Relaxed structures from a DFT study of the recoil ejection of Cl from the surface of initially bare Ge(100), with buckled dimers (p(2×2)), then modified (added Cl: 4.7 per nm²)

They can include metastable forms, forms that only their symmetry keeps from distorting, and reference structures, such as a clean host or a free molecule. Many lattices were held, and may come from another functional. Learned potentials proposed many of the starting structures, and made any amorphous part.

A slab (6 Cl, 56 Ge and 16 H atoms), relaxed in r2SCAN with the first 32 atoms held:
78
Lattice="11.3135 0 0 0 11.3135 0 0 0 25.3" pbc="T T F"
H 3.683 0.842 2.007
H 9.322 0.855 2
H 4.815 1.974 2.007
H 10.459 1.992 2
H 0.855 3.665 2
H 6.498 3.683 2.007
H 1.992 4.802 2
H 7.63 4.815 2.007
H 3.665 6.511 2
H 9.34 6.498 2.007
H 4.802 7.649 2
H 10.472 7.63 2.007
H 0.842 9.34 2.007
H 6.511 9.322 2
H 1.974 10.472 2.007
H 7.649 10.459 2
Ge 2.828 0 2.938
Ge 8.485 0 2.938
Ge 0 2.828 2.938
Ge 5.657 2.828 2.938
Ge 2.828 5.657 2.938
Ge 8.485 5.657 2.938
Ge 0 8.485 2.938
Ge 5.657 8.485 2.938
Ge 1.414 1.414 4.353
Ge 7.071 1.414 4.353
Ge 4.243 4.243 4.353
Ge 9.899 4.243 4.353
Ge 1.414 7.071 4.353
Ge 7.071 7.071 4.353
Ge 4.243 9.899 4.353
Ge 9.899 9.899 4.353
Ge 11.288 0.023 5.763
Ge 2.812 2.845 5.753
Ge 8.504 2.808 5.763
Ge 0.018 5.639 5.757
Ge 5.634 5.682 5.763
Ge 2.849 8.466 5.763
Ge 8.465 8.505 5.759
Ge 5.684 11.286 5.758
Ge 4.246 1.411 7.083
Ge 7.069 4.248 7.096
Ge 9.9 7.071 7.095
Ge 1.409 9.901 7.096
Ge 1.418 4.239 7.231
Ge 9.887 1.407 7.259
Ge 4.25 7.083 7.259
Ge 7.078 9.892 7.253
Ge 5.679 2.792 8.468
Ge 8.489 5.655 8.471
Ge 0.002 8.481 8.471
Ge 2.864 11.292 8.468
Ge 8.458 0.011 8.726
Ge 0.006 2.834 8.687
Ge 2.823 5.651 8.687
Ge 5.646 8.512 8.726
Ge 1.471 1.35 10.015
Ge 4.307 4.186 10.015
Ge 9.838 4.293 10.015
Ge 7.131 7.009 10.01
Ge 1.364 7.133 10.015
Ge 9.961 9.839 10.01
Ge 6.897 1.386 10.073
Ge 4.271 10.073 10.073
Ge 3.614 2.042 10.936
Ge 7.962 3.276 11.221
Ge 6.221 5.098 11.245
Ge 2.381 9.008 11.221
Ge 0.559 10.749 11.245
Ge 10.799 6.172 11.263
Ge 9.013 7.957 11.259
Ge 5.307 0.35 11.752
Cl 0.075 0.013 13.276
Cl 8.461 2.791 13.275
Cl 0.024 5.632 13.289
Cl 5.643 5.582 13.276
Cl 2.866 8.509 13.275
Cl 8.472 8.498 13.284
